## TaNbTe4 (P-6m2), +2% (0001) biaxial strain, out-of-plane dimension fixed
DFT-r2SCAN results
density of states within about 0.2 eV of the Fermi level: 0.949 states/eV per atom

## VS2, sheet, -1.5% uniaxial strain in its plane, at right angles to a shortest lattice vector
DFT-PBEsol results
work function: 5.97 eV